Calculations on a Zr_{Mg} center in MgZnO2 (Pmc21) (alloy with ordered site occupancies) with DFT (r2SCAN) yield a minimum Zr–O interatomic distance in charge state +2 of 2.00 Å and an off-center displacement of Zr (charge state +2) of 0.07 Å.

Calculations on a Zr_{Mg} center in normal spinel MgAl2O4 with DFT (r2SCAN) yield a minimum Zr–O interatomic distance in charge state +1 of 2.03 Å, an off-center displacement of Zr (charge state +1) of 0.05 Å, a minimum Zr–O interatomic distance in charge state 0 of 2.06 Å and an off-center displacement of Zr (charge state 0) of 0.17 Å.